1. C2H8NO2P (P21/c): hybrid DFT (HSE06) calculated band gap 6.74 eV
2. copper magnesium iron fluoride CuMgFeF6 (P4_2nm): hybrid DFT (HSE06) calculated band gap 1.28 eV
3. Ti5Si2As (I4/mcm): DFT (r2SCAN) calculated band gap 0.00 eV
4. Ca6Au5Sb (Immm): DFT (r2SCAN) calculated band gap 0.00 eV
5. intermetallic Ti3Ru2Ir (P4/mmm): DFT (r2SCAN) calculated band gap 0.00 eV
6. gold tin antimonide Au14SnSb (Amm2): DFT (r2SCAN) calculated band gap 0.00 eV
7. LiAl(SeO4)2 (C2/m): hybrid DFT (HSE06) calculated band gap 5.21 eV
8. MgAgBi (F-43m): hybrid DFT (HSE06) calculated band gap 0.00 eV
9. PtP2S6 (C2): hybrid DFT (HSE06) calculated band gap 1.91 eV
10. potassium sodium osmium oxide K2Na2OsO6 (C2/m): hybrid DFT (HSE06) calculated band gap 2.52 eV
11. chromium tantalum telluride Cr2TaTe6 (C2/m): hybrid DFT (HSE06) calculated band gap 0.00 eV
12. C28H14Cl2N4 (P-1): hybrid DFT (HSE06) calculated band gap 0.38 eV